Calculated properties

compound	space group	method	remark	result
BaFe2(PO4)2	P1	r2SCAN+U	-	formation energy -2.53 eV/atom
Nd2TiVO6	P2/c	r2SCAN meta-GGA	4f moments left out	net magnetic moment 0.00 μB/atom